Calculated properties

Within HSE06, vacant O site near the boundary between non-crystalline SiO₂ and non-crystalline InGaZnO₄ (model 2) (1.8 Å into the amorphous SiO2 from interface 1, total charge 0, reaction: among the atoms of Si-Si + H2S, a step that breaks In-O, In-O, In-O, Zn-O, O-H and Si-S and forms In-O, In-O, In-O, In-S, Zn-S, Zn-O and Si-H) (remark: one path at one site in one model; may include a change elsewhere in the stack; only one step of a longer route, starting from an intermediate; not checked against measurements) is found to have an energy of the final state relative to the neutral site alone and H2S in the gas of -3.01 eV.